| compound | case | theory | remark | result |
|---|---|---|---|---|
| α-cristobalite SiO2(101) with 4.9 single silanols per nm² | C atom (in C6H17HfN2O; bonded to 3 H and N; 3.9 Å above the adsorbate-free surface's top heavy atom) of the adsorbed product of the step O-Hf(NEtMe)3* + H2O → O-Hf(NEtMe)2(OH)* + HNEtMe (earlier: Hf(NEtMe)4 binds at O-H and loses NEtMe as HNEtMe), coverage 0.61 per nm² | HSE06 ΔSCF on r2SCAN+rVV10 geometries | not checked against measurements; the product may have lower forms | core-level C 1s binding-energy shift (relative to C bonded to 3 H and N in gaseous Hf(NEtMe)4) -0.12 eV |
| bare Ru(0001) | C atom (in C14H17Ru; bonded to 2 H and C, and to 2 Ru of the surface) of the adsorbed product of the step Ru(EtCp)2 → C14H17Ru* + H* (Ru(EtCp)2 dissociates at a C-H bond of an ethyl's CH3), coverage 0.99 per nm² | r2SCAN ΔSCF on r2SCAN+rVV10 geometries | not checked against measurements; the product may have lower forms | core-level C 1s binding-energy shift (relative to C bonded to H, 2 C and Ru in gaseous Ru(EtCp)2, 1.43, 1.43 and 2.18 Å from its heavy neighbours, after adding the adsorbate-free surface's work function) -0.47 eV; initial-state part of the C 1s shift (relative to C bonded to H, 2 C and Ru in gaseous Ru(EtCp)2, 1.43, 1.43 and 2.18 Å from its heavy neighbours, after adding the adsorbate-free surface's work function) 2.05 eV; final-state (screening) part of the C 1s shift (relative to C bonded to H, 2 C and Ru in gaseous Ru(EtCp)2, 1.43, 1.43 and 2.18 Å from its heavy neighbours, after adding the adsorbate-free surface's work function) -2.52 eV |